First-principles data

NH<sub>3</sub> coadsorbed with acac on Ir(111) (acac preadsorbed at 3.1 nm⁻²) (1.61 nm² cell, acac: acetylacetonate) was studied in rev-vdW-DF2 (remark: the layer rearranges into a higher form than its reference, and a lower one may exist; the layer has a lower arrangement that the search missed; the search may have missed a lower arrangement of the layer), where its shortest N-Ir distance (adsorbate N, surface Ir) equals 2.13 Å and its longest N–H bond in the adsorbed species equals 1.04 Å.